Q: What does r2SCAN give for the (010) facet of monoclinic PtSn2 (space group P21/c) (t_film = 13.1 Å)?
A: The E_vac − EF is 4.24 eV.

Q: What does vdW-DF-cx give for the (010) facet of orthorhombic Sc6IrCo5 (space group Cmmm) (t_film = 6.6 Å)?
A: The E_vac − EF is 3.55 eV.

Task: estimate the r2SCAN result for the (10-10) facet of trigonal MgIr2Sn2 (space group P-3m1) (t_film = 11.6 Å).
Answer: E_vac − EF 4.64 eV

Task: estimate the r2SCAN result for the (101) facet of tetragonal AgCu4 (space group P4/nmm) (t_film = 10.7 Å) (remark: doubtful: this method may have relaxed the cell to another structure than the given one).
Answer: E_vac − EF 4.33 eV